DFT results

crystal	symmetry	method	V/N [Å3/atom]
ThFe2Ge2	I4/mmm	r2SCAN meta-GGA	17.6
Ti2Po	P4/nmm	r2SCAN meta-GGA	21.6